Computed values

Crystal	Space group	System	experimental value	Functional	Heat of formation [eV atom⁻¹]
hexagonal indium titanium nitride (InTi<sub>4</sub>N<sub>3</sub>)	P6<sub>3</sub>/mmc	-	-	r2SCAN meta-GGA	-1.60
hexagonal yttrium vanadium tin antimonide (YV<sub>6</sub>Sn<sub>4</sub>Sb<sub>2</sub>)	P6/mmm	no spin	-	r2SCAN meta-GGA	-0.26
tetragonal Mn-Fe-Co compound MnFe<sub>2</sub>Co	I4/mmm	-	-	r2SCAN meta-GGA	0.04
cubic indium aluminum arsenide (InAl<sub>3</sub>As<sub>4</sub>)	P-43m	-	-	r2SCAN meta-GGA	-0.56
orthorhombic yttrium ruthenium boride (YRu<sub>2</sub>B<sub>2</sub>)	Fddd	-	-	r2SCAN meta-GGA	-0.62
SrO2	I4/mmm	-	formation enthalpy = -153.6 kcal/mol (298 K)	r2SCAN meta-GGA	-2.09
tetragonal barium bismuth oxide (Ba<sub>4</sub>Bi<sub>2</sub>O)	I4mm	-	-	r2SCAN+rVV10	-1.73
pyrochlore Mn<sub>2</sub>In<sub>2</sub>O<sub>7</sub>	-	-	-	r2SCAN meta-GGA	-1.95
monoclinic TeSe<sub>5</sub>	C2	-	-	r2SCAN+rVV10	-0.01
CrZr3S6	R-3	-	-	r2SCAN meta-GGA	-1.66
tetragonal BaCdPF	P4/nmm	-	-	r2SCAN meta-GGA	-2.05
B2 CoAl	-	-	formation enthalpy = -26.4 kcal/mol, or -0.572 eV/atom (298 K)	r2SCAN meta-GGA	-0.54